formula, symmetry, method, remark, net spin moment [μB/atom]
GdScTa₂B₆, Pmn2₁, r²SCAN, -, 0.74
barium monoferrite, P2₁, r2SCAN+U, -, 0.00
EuIn₂, P-6m2, GGA-PBE, -, 2.40
CsPb2InO6, Cmcm, r2SCAN+rVV10, -, 0.00
K3TaSe4, I-43m, r²SCAN, -, 0.00
KCuSe, P-6m2, r2SCAN+rVV10, -, 0.00
Rb₃YCl₆, R-3, r2SCAN0, -, 0.00
CaEuAs₂, P6₃/mmc, r²SCAN, -, 0.00
WFeB, Pnma, r²SCAN, -, 0.00
LiMnN, P2₁/c, r²SCAN, -, 0.00
CaNbO3, P-1, r²SCAN, -, 0.00
MgNi₃, I4/mmm, r²SCAN, -, 0.38
NaZr₄S₈, F-43m, GGA-PBE, -, 0.00
double perovskite strontium zinc tungstate, P2₁/c, r2SCANh, -, 0.00
low-cristobalite AlPO4, C2221, r²SCAN, -, 0.00
MgMn₃CoNi₃, Pmmm, r²SCAN, -, 1.75
CrTiO₄, Cmmm, GGA-PBE, -, 0.33
Tl₂Cu₂O₃, C2/m, r²SCAN, the magnetic order is undecided, 0.13
FeCo9Ge20, R-3m, r²SCAN, -, 0.00
Co₃Be₄P, R-3m, r²SCAN, the magnetic order is undecided, 0.00
Li₂Mg₄NiMnO₈, C2/m, r2SCAN+rVV10, -, 0.31
La₅S₄Cl, I4/m, r²SCAN, -, 0.00
Sr₂InRuO₆, P2₁/c, r²SCAN, -, 0.00
Cs₆AuSbTe, P2₁2₁2₁, r2SCAN+rVV10, -, 0.00